We ran MACE-MPA-0 (machine-learned potential) on Au₂Pt₃ in R-3m and found that its formation energy is 0.04 eV per atom.
We ran r²SCAN+rVV10 on Pt₂TiSSe₅ in P3m1 and found that its formation energy is -0.73 eV per atom.